First-principles data

We ran r2SCAN meta-GGA on a neutral gold interstitial (Au_i) in Sr2Pd4AuGa3 in P-4m2, #115 (30 atoms/cell) (remark: doubtful: a label or description may not fit the structure that was computed) and found that its max. displacement of host atoms is 3.110 Å.
When a neutral Ca interstitial in Ca2CoPt3Si4 in P-4m2 (30-atom cell) is calculated with r2SCAN meta-GGA, the max. displacement of host atoms is 2.745 Å.
We ran r2SCAN meta-GGA on a neutral titanium interstitial (Ti_i) in Ti3SiO8 in Cm, #8 (36 atoms/cell) and found that its max. displacement of host atoms is 0.569 Å.
We ran r2SCAN meta-GGA on neutral oxygen at an interstitial site (O_i) in Ta2V3W in R-3m, #166 (24 atoms/cell) and found that its max. displacement of host atoms is 0.212 Å.
When neutral oxygen at an interstitial site (O_i) in Ga2AlP2As in Pmm2, #25 (24 atoms/cell) is calculated with DFT (PBEsol), the max. displacement of host atoms is 0.417 Å.
When a neutral Ga interstitial in Ti3GaC in Cmmm (30-atom cell) is calculated with r2SCAN meta-GGA, the max. displacement of host atoms is 0.537 Å.
When a neutral bromine interstitial (Br_i) in NiTcBr6 in P-31m, #162 (24 atoms/cell) is calculated with rev-vdW-DF2, the max. displacement of host atoms is 0.751 Å.
When a neutral gold monovacancy (V_Au) (8-fold site) in BaAu3Si in C2/m, #12 (30 atoms/cell) is calculated with r2SCAN meta-GGA, the max. displacement of host atoms is 0.288 Å.
When a neutral Ge interstitial in Ge11Si in P1 (36-atom cell) is calculated with r2SCAN meta-GGA, the max. displacement of host atoms is 0.240 Å.
When neutral nitrogen at an interstitial site (N_i) in ZrAsS in C2/m, #12 (30 atoms/cell) is calculated with r2SCAN meta-GGA, the max. displacement of host atoms is 0.135 Å.
When a neutral chromium interstitial (Cr_i) in AgTl2CrCl6 in C2/m, #12 (30 atoms/cell) is calculated with r2SCAN meta-GGA, the max. displacement of host atoms is 0.594 Å.
When neutral lithium at an interstitial site (Li_i) in PbCd5S3Se3 in Cm, #8 (36 atoms/cell) is calculated with r2SCAN meta-GGA, the max. displacement of host atoms is 0.552 Å.
We ran HSE06 hybrid DFT on a neutral fluorine interstitial (F_i) in Rb2CaZnF6 in Fm-3m, #225 (40 atoms/cell) and found that its max. displacement of host atoms is 0.651 Å.
When a neutral phosphorus interstitial (P_i) in ordered K1.5Na0.5PO3F in P-3m1, #164 (42 atoms/cell) is calculated with HSE06 hybrid DFT, the max. displacement of host atoms is 1.136 Å.
We ran r2SCAN meta-GGA on a neutral carbon interstitial (C_i) in ordered HfTa1.5Nb0.5C3 in P-1, #2 (24 atoms/cell) and found that its max. displacement of host atoms is 0.331 Å.
We ran r2SCAN meta-GGA on a neutral Rb interstitial in Rb2Mn3Se4 in Ibam (36-atom cell) (remark: not the ground state) and found that its max. displacement of host atoms is 0.779 Å.
We ran DFT (PBEsol) on neutral argon at an interstitial site (Ar_i) in MgMoF6 in R-3, #148 (32 atoms/cell) and found that its max. displacement of host atoms is 0.174 Å.
When a neutral Al interstitial in La2Ir3PdAl4 in P-4m2 (40-atom cell) is calculated with r2SCAN meta-GGA, the max. displacement of host atoms is 0.533 Å.
When a neutral hafnium interstitial (Hf_i) in ordered Hf0.5Zr0.5SnS4 in C2/m, #12 (24 atoms/cell) is calculated with r2SCAN meta-GGA (remark: doubtful: a label or description may not fit the structure that was computed), the max. displacement of host atoms is 3.592 Å.
When a neutral scandium interstitial (Sc_i) in ScIn2S4 in Imma, #74 (28 atoms/cell) is calculated with r2SCAN meta-GGA, the max. displacement of host atoms is 2.288 Å.
We ran DFT (PBEsol) on a neutral gold interstitial (Au_i) in La2AuGe in P4/mmm, #123 (32 atoms/cell) and found that its max. displacement of host atoms is 1.108 Å.
When neutral argon at an interstitial site (Ar_i) in Sc2FeAl4Si2 in I4/mmm, #139 (36 atoms/cell) is calculated with r2SCAN meta-GGA, the max. displacement of host atoms is 0.231 Å.
When neutral hydrogen at an interstitial site (H_i) in Cd6SSe5 in Cmmm, #65 (24 atoms/cell) is calculated with r2SCAN meta-GGA, the max. displacement of host atoms is 0.381 Å.
We ran r2SCAN meta-GGA on a neutral K interstitial in K4OBr2 in I4/mmm (35-atom cell) and found that its max. displacement of host atoms is 0.658 Å.